Mn5As3 (Imm2, No. 44)
functional: r2SCAN
formation energy per atom: -0.35 eV/atom

ordered In0.5Ga1.5O3 (P-1, No. 2), interstitial H atom
functional: the study of a defect (r2SCAN, against HSE06's band edges)
formation energy of the defect with the Fermi level at mid-gap, under growth conditions that favour it: -0.38 eV

LaReO4(CO3) (P2_1/c, No. 14)
functional: r2SCAN+rVV10
formation energy per atom: -2.30 eV/atom

TaW10Mo3As (P4mm, No. 99)
functional: r2SCAN
mass density: 16.51 g/cc
formation energy ΔEcp relative to the most competing phases: 37 meV per atom
N(EF): 0.39 per eV per atom

Sr4BiO7 (P2_1, No. 4)
functional: r2SCAN+rVV10
volume: 16.0 A^3/atom

TlGa3(BO3)4 (R32, No. 155)
functional: r2SCAN+rVV10
total magnetic moment per atom: 0.00 Bohr magnetons per atom

MnTaN2 (Cmcm, No. 63)
functional: r2SCAN+rVV10
volume: 10.3 A^3/atom

PtSnGe (P21/c), interstitial H
functional: r2SCAN
E_bind (single H interstitial): -0.35 eV
excess volume of the cell with one added H atom over the pristine cell: 2.7 Å³
Δμ_tot of the cell upon incorporation of a single H atom: 0.00 μB

AgIn23Sb8S48 (Pm, No. 6), (101)-oriented surface
functional: r2SCAN
remark: may be polar
surface formation energy: 0.17 J/m²

PbHg5Cd12Se6S12 (Cm, No. 8)
functional: r2SCAN+rVV10
volume: 26.7 A^3/atom

KWO3 (P63/mmc), (11-20) surface
functional: r2SCAN
surface formation energy: 0.76 J/m²

La12BiMg3Al5Se27 (P1, No. 1)
functional: r2SCAN
mass density: 5.50 g/cc
formation energy ΔEcp relative to the most competing phases: 23 meV per atom
E_coh: 4.80 eV/atom

PdAu9Ta12N10 (Pmm2, No. 25)
functional: r2SCAN
total magnetic moment per atom: 0.00 Bohr magnetons per atom

Ni26Pt6Ge30BSb (Pm, No. 6)
functional: r2SCAN
total magnetic moment per atom: 0.00 Bohr magnetons per atom

TlBO2 (R-3c, No. 167)
functional: r2SCAN+rVV10
total magnetic moment per atom: 0.00 Bohr magnetons per atom

Cs3Cu3Mg2CdTe6 (F222)
functional: HSEsol
total magnetic moment per atom: 0.00 Bohr magnetons per atom

InRe3N6 (R32, No. 155)
functional: r2SCAN
total magnetic moment per atom: 0.00 Bohr magnetons per atom

Li4Ni9O11 (R-3m, No. 166)
functional: r2SCAN+U+rVV10
remark: the magnetic order is undecided
total magnetic moment per atom: 0.08 Bohr magnetons per atom

cubic CdO2 (Pa-3)
functional: r2SCANh
computed direct band gap: 2.88 eV
mass density: 6.45 g/cc
formation energy ΔEcp relative to the most competing phases: 185 meV per atom

NaAg2Mg2Ga3S8 (P2)
functional: HSE06
formation energy per atom: -0.97 eV/atom

chalcopyrite CdSiAs2 (I-42d)
functional: SCAN
volume: 23.7 A^3/atom

NaCuMgSnS4 (Pc, No. 7)
functional: HSE06
formation energy per atom: -0.91 eV/atom

Ba5Sn4O13 (P4/mmm, No. 123), (112)-oriented surface
functional: r2SCAN
surface formation energy: 1.66 J/m²

Nb2CoOsSn2 (I-42d, No. 122), (213)-oriented surface
functional: r2SCAN
surface formation energy: 2.02 J/m²